Crystal; Space group; Case; Method; Remark; Ionization potential [eV]
LiMgCl2Br; P2_1/m; (010) slab, 11.3 Å film; WC; -; 7.0
CdI2-type VBr2; P-3m1; sheet, 1 layer; LAK; not the ground state; 5.4